Calculated properties

r2SCAN+U run on AgCoF6 [P-1], temperature: 550 finished: relative weight of four-phonon processes in the scattering of heat-conducting phonons at 550 K (r2SCAN+U Boltzmann transport) = 26.3 %, MFP above which phonons contribute half of κ_L at 550 K from the Boltzmann transport equation with r²SCAN+U = 7.2 nm